Calculated properties

## osbornite (titanium(III) nitride), neutral Hᵢ center, 32 atoms per supercell
LAK results
mean density of states in a window of roughly ±0.4 eV centred on E_F: 0.393 states/eV per atom

## Al₂PAs [Pmn2₁, No. 31], neutral V_Al center (next to 3 As and 1 P), 32 atoms per supercell
PBE results
remark: doubtful: the moment doesn't fit the electron count, so bands are partly filled on this k-mesh
total spin moment per cell: 1.847 Bohr magnetons
maximum atom-resolved spin moment: 0.355 Bohr magnetons

## NbZr₂N₃ [P-3m1, No. 164], B_N center (next to 6 Zr), on 1 of 12 sublattice sites
PBEsol results
substitutional energy: 2.79 eV

## MnFe2 [Cmmm], (010) surface, 8.0 Å film
PBE results
remark: doubtful
maximum atom-resolved spin moment: 2.727 Bohr magnetons